Simulation summary

Formula  Case  Method  Remark  Result
S-doped InP (F-43m, 6.25% of P sites substituted, 1.2×10²¹ cm⁻³)  without spin-orbit coupling, r2SCAN+rVV10 cell size and shape kept as before doping, periodically spaced neutral dopants  r²SCAN  not checked against measurements  Fermi level above the conduction band edge (undoped host with as many electrons in rigid bands) 1.031 eV; density of states at the Fermi level (undoped host with as many electrons in rigid bands) 7.6e+21 per eV per cm³
3C-SiC (F-43m) with Bi on 3.12% of the C sites (1.5×10²¹ cm⁻³)  periodic array of neutral dopants, at the undoped r2SCAN lattice, no spin-orbit coupling  LAK on r2SCAN geometries  not checked against measurements  Fermi level above the conduction band edge (undoped host with as many electrons in rigid bands) 0.627 eV; density of states at the Fermi level (undoped host with as many electrons in rigid bands) 4e+21 per eV per cm³
InGaZnO$_4$ in the R3m structure with 25% Zr occupancy of the Zn positions (dopant density 3.1×10²¹ cm⁻³)  ordered uncharged dopants in a crystal with separate gallium and zinc layers, r2SCAN-optimized lattice of the undoped material, spin-orbit effects ignored  r²SCAN  not checked against measurements  Fermi level above the conduction band edge (undoped host with as many electrons in rigid bands) 2.683 eV; density of states at the Fermi level (undoped host with as many electrons in rigid bands) 5.6e+21 per eV per cm³
beta-Ga$_2$O$_3$ (C2/m) containing 1.6×10²¹ cerium atoms per cubic centimeter in place of 4.17% of its gallium atoms  periodically repeated neutral dopants, site with 6 O neighbors and point symmetry m, r2SCAN lattice constants of the pristine host, no SOC  r²SCAN  not checked against measurements; dopant states pin the Fermi level, so the carrier count is an estimate  Fermi level above the conduction band edge 0.543 eV
4H-SiC:N (P63mc, [N] = 1.3×10²¹ cm⁻³, 2.78% of C sites)  neutral dopant in a periodic supercell, hexagonal site with 4 Si neighbors, undoped r2SCAN lattice parameters, 3m site symmetry, without SOC  HSE06 on r2SCAN geometries  not checked against measurements; another form is close in energy, and other methods may prefer it  Fermi level above the conduction band edge (undoped host with as many electrons in rigid bands) 0.377 eV; density of states at the Fermi level (undoped host with as many electrons in rigid bands) 7.6e+21 per eV per cm³
heavily antimony-doped SnO$_2$ (P42/mnm) with 2.08% tin-site substitution (5.7×10²⁰ cm⁻³)  periodic neutral impurities, r2SCAN lattice of the undoped host, spin-orbit coupling neglected  r²SCAN  not checked against measurements  Fermi level above the conduction band edge 0.890 eV
Ge-doped GaAs (F-43m, 6.25% of Ga sites substituted, 1.4×10²¹ cm⁻³)  periodic neutral impurities, r2SCAN lattice of the undoped host, spin-orbit coupling neglected  LAK on r2SCAN geometries  not checked against measurements; the sampled k-points may miss some valleys  Fermi level above the conduction band edge (undoped host with as many electrons in jellium) 0.697 eV
GaAs (F-43m) with Si on 1.56% of the Ga sites (3.4×10²⁰ cm⁻³)  periodic array of neutral dopants, at the undoped r2SCAN lattice, no spin-orbit coupling  LAK on r2SCAN geometries  not checked against measurements; the sampled k-points may miss some valleys  Fermi level above the conduction band edge (undoped host with as many electrons in jellium) 0.479 eV
heavily doped GaAs (F-43m) with 3.7% substitution of As by Se ([Se] = 8.1×10²⁰ cm⁻³)  periodic neutral impurities, r2SCAN lattice of the undoped host, spin-orbit coupling neglected  HSE06 on r2SCAN geometries  not checked against measurements  Fermi level above the conduction band edge (undoped host with as many electrons in rigid bands) 0.765 eV; density of states at the Fermi level (undoped host with as many electrons in rigid bands) 5.6e+21 per eV per cm³
ZnO (space group P63mc) with 1.39% Al occupancy of the Zn sites (5.9×10²⁰ Al atoms per cm³)  periodic neutral impurities, r2SCAN lattice of the undoped host, spin-orbit coupling neglected  r²SCAN  not checked against measurements  Fermi level above the conduction band edge (undoped host with as many electrons in rigid bands) 0.869 eV; density of states at the Fermi level (undoped host with as many electrons in rigid bands) 1.4e+21 per eV per cm³
ZnO (space group P63mc) with 2.08% Ge occupancy of the Zn sites (8.8×10²⁰ Ge atoms per cm³)  periodic neutral impurities, r2SCAN lattice of the undoped host, spin-orbit coupling neglected  LAK on r2SCAN geometries  not checked against measurements  Fermi level above the conduction band edge (undoped host with as many electrons in jellium) 1.442 eV
ZnO (P63mc) with Ta on 2.08% of the Zn sites (8.8×10²⁰ cm⁻³)  periodic array of neutral dopants, at the undoped r2SCAN lattice, site symmetry 3m, no spin-orbit coupling  TASK on r2SCAN geometries  not checked against measurements  Fermi level above the conduction band edge (undoped host with as many electrons in jellium) 0.987 eV
InGaZnO$_4$ in the R3m structure with 11.1% Al occupancy of the Zn positions (dopant density 1.4×10²¹ cm⁻³)  ordered uncharged dopants in a crystal with separate gallium and zinc layers, r2SCAN-optimized lattice of the undoped material, spin-orbit effects ignored  LAK on r2SCAN geometries  not checked against measurements  Fermi level above the conduction band edge (undoped host with as many electrons in jellium) 1.312 eV
SiGe (F-43m) with Sb on 0.926% of the Si sites (2.2×10²⁰ cm⁻³)  ordered alloy, periodic array of neutral dopants, at the undoped r2SCAN lattice, no spin-orbit coupling  LAK on r2SCAN geometries  not checked against measurements  Fermi level above the conduction band edge (undoped host with as many electrons in rigid bands) 0.103 eV; density of states at the Fermi level (undoped host with as many electrons in rigid bands) 3.3e+21 per eV per cm³
ZnO (space group P63mc) with 1.39% Sb occupancy of the Zn sites (5.9×10²⁰ Sb atoms per cm³)  neutral dopant in a 3m configuration, repeated periodically, cell clamped at the dopant-free r2SCAN lattice, SO coupling ignored  LAK on r2SCAN geometries  not checked against measurements; another form is close in energy, and other methods may prefer it  Fermi level above the conduction band edge 0.627 eV
β-Ga$_2$O$_3$ (C2/m) containing Ge_Ga defects at 9.5×10²⁰ cm⁻³ (2.5% of all Ga sites)  periodically repeated neutral dopants, site with 4 O neighbors and point symmetry m, r2SCAN lattice constants of the pristine host, no SOC  LAK on r2SCAN geometries  not checked against measurements; another form is close in energy, and other methods may prefer it  Fermi level above the conduction band edge (undoped host with as many electrons in rigid bands) 1.024 eV; density of states at the Fermi level (undoped host with as many electrons in rigid bands) 1.7e+21 per eV per cm³
β-Ga$_2$O$_3$ (C2/m) containing Hf_Ga defects at 9.5×10²⁰ cm⁻³ (2.5% of all Ga sites)  periodically repeated neutral dopants, site with 6 O neighbors, r2SCAN lattice constants of the pristine host, no SOC  r²SCAN  not checked against measurements  Fermi level above the conduction band edge 1.021 eV
InGaZnO$_4$ in the R3m structure with 11.1% Si occupancy of the Ga positions (dopant density 1.4×10²¹ cm⁻³)  ordered uncharged dopants in a crystal with separate gallium and zinc layers, r2SCAN-optimized lattice of the undoped material, spin-orbit effects ignored  LAK on r2SCAN geometries  not checked against measurements  Fermi level above the conduction band edge 1.298 eV
c-Ge (Fd-3m) at a substitutional P doping level of 3.4×10²⁰ cm⁻³ (atomic fraction 0.781%)  neutral dopants arranged periodically, fixed undoped r2SCAN cell, without spin-orbit interaction, E$_c$ evaluated at L  LAK on r2SCAN geometries  not checked against measurements  Fermi level above the conduction band edge (undoped host with as many electrons in rigid bands) 0.271 eV; density of states at the Fermi level (undoped host with as many electrons in rigid bands) 2.1e+21 per eV per cm³
R3m-structured InGaZnO$_4$ with 7.7×10²⁰ Zr atoms per cubic centimeter in place of 6.25% of its In atoms  ordered uncharged dopants in a crystal with separate gallium and zinc layers, r2SCAN-optimized lattice of the undoped material, spin-orbit effects ignored  TASK on r2SCAN geometries  not checked against measurements  Fermi level above the conduction band edge 0.903 eV
InGaZnO$_4$ in the R3m structure with 11.1% Zr occupancy of the In positions (dopant density 1.4×10²¹ cm⁻³)  ordered uncharged dopants in a crystal with separate gallium and zinc layers, r2SCAN-optimized lattice of the undoped material, spin-orbit effects ignored  TASK on r2SCAN geometries  not checked against measurements  Fermi level above the conduction band edge (undoped host with as many electrons in jellium) 1.262 eV
3C-SiC (F-43m) containing 1.8×10²¹ cm⁻³ of substitutional As_Si (3.7% of the Si sublattice)  periodic neutral impurities, r2SCAN lattice of the undoped host, spin-orbit coupling neglected  LAK on r2SCAN geometries  not checked against measurements  Fermi level above the conduction band edge 0.688 eV
SnO2 (P42/mnm) with P on 4.17% of the Sn sites (1.1×10²¹ cm⁻³)  periodic array of neutral dopants, at the undoped r2SCAN lattice, no spin-orbit coupling  LAK on r2SCAN geometries  not checked against measurements  Fermi level above the conduction band edge (undoped host with as many electrons in rigid bands) 1.250 eV; density of states at the Fermi level (undoped host with as many electrons in rigid bands) 1.8e+21 per eV per cm³
InGaZnO$_4$ in the R3m structure with 11.1% Si occupancy of the In positions (dopant density 1.4×10²¹ cm⁻³)  ordered uncharged dopants in a crystal with separate gallium and zinc layers, r2SCAN-optimized lattice of the undoped material, spin-orbit effects ignored  HSE06 on r2SCAN geometries  not checked against measurements  Fermi level above the conduction band edge (undoped host with as many electrons in jellium) 1.374 eV
Ge (Fd-3m) with As on 0.781% of the Ge sites (3.4×10²⁰ cm⁻³)  periodic array of neutral dopants, at the undoped r2SCAN lattice, no spin-orbit coupling, conduction band edge taken at L  LAK on r2SCAN geometries  not checked against measurements; the Fermi level is uncertain; the sampled k-points may miss some valleys  Fermi level above the conduction band edge 0.274 eV
Si-doped InAs (F-43m, 6.25% of In sites substituted, 1.1×10²¹ cm⁻³)  without spin-orbit coupling, r2SCAN+rVV10 cell size and shape kept as before doping, periodically spaced neutral dopants  r²SCAN  not checked against measurements; the sampled k-points may miss some valleys  Fermi level above the conduction band edge (undoped host with as many electrons in jellium) 1.451 eV
InGaZnO4 (R3m) with W on 25% of the Ga sites (3.1×10²¹ cm⁻³)  crystal with Ga and Zn in separate layers, periodic array of neutral dopants, at the undoped r2SCAN lattice, site symmetry m, no spin-orbit coupling  TASK on r2SCAN geometries  not checked against measurements; another form is close in energy, and other methods may prefer it; dopant states pin the Fermi level, so the carrier count is an estimate  Fermi level above the conduction band edge (undoped host with as many electrons in rigid bands) 0.714 eV; density of states at the Fermi level (undoped host with as many electrons in rigid bands) 1.2e+21 per eV per cm³
heavily molybdenum-doped ZnO (P63mc, 2.78% of the zinc replaced, 1.2×10²¹ dopant atoms/cm³)  neutral dopant in a 3m configuration, repeated periodically, cell clamped at the dopant-free r2SCAN lattice, SO coupling ignored  r²SCAN  not checked against measurements  Fermi level above the conduction band edge (undoped host with as many electrons in rigid bands) 1.677 eV; density of states at the Fermi level (undoped host with as many electrons in rigid bands) 3.1e+21 per eV per cm³
P-4m2 Si$_3$Ge with 7.5×10²⁰ Te atoms/cm³ occupying 6.25% of the Ge positions  ordered-alloy model without spin-orbit coupling, periodic arrangement of neutral dopant atoms, undoped bulk r2SCAN cell dimensions  LAK on r2SCAN geometries  not checked against measurements; the sampled k-points may miss some valleys  Fermi level above the conduction band edge (undoped host with as many electrons in jellium) 0.492 eV
4H-SiC (P63mc) with Sb on 2.08% of the Si sites (1.0×10²¹ cm⁻³)  periodic array of neutral dopants, site beside 4 C (hexagonal), at the undoped r2SCAN lattice, site symmetry 3m, no spin-orbit coupling  r²SCAN  not checked against measurements; another form is close in energy, and other methods may prefer it  Fermi level above the conduction band edge 0.335 eV
InAs (F-43m) with S on 3.12% of the As sites (5.6×10²⁰ cm⁻³)  periodic array of neutral dopants, at the undoped r2SCAN+rVV10 lattice, no spin-orbit coupling  TASK on r2SCAN geometries  not checked against measurements; the sampled k-points may miss some valleys  Fermi level above the conduction band edge (undoped host with as many electrons in jellium) 1.258 eV
4H-SiC:As (P63mc, 1.56% of Si sites, [As] = 7.6×10²⁰ cm⁻³)  periodic neutral impurity centers of 3m symmetry, pseudo-cubic site with a first shell of 4 C, pristine r2SCAN lattice vectors, non-SOC calculation  HSE06 on r2SCAN geometries  not checked against measurements; another form is close in energy, and other methods may prefer it  Fermi level above the conduction band edge (undoped host with as many electrons in jellium) 0.291 eV